When the (11-20) surface of V2IrC (space group P63/mmc) (4.2 Å film) is calculated with r2SCAN, the mean distance to the nearest neighbour is 2.087 Å, the distance between the film's outermost nuclei is 2.924 Å and the shortest distance between two atoms is 1.925 Å. When a substitutional La impurity at the vanadium site in scheelite LuVO4 (12.5% La-doped) is calculated with vdW-DF-cx (remark: doubtful: the run may have ended in a false, metastable or unconverged electronic or spin state), the net spin moment of the cell is 0.000 μB and the largest spin moment on one atom is 0.000 μB.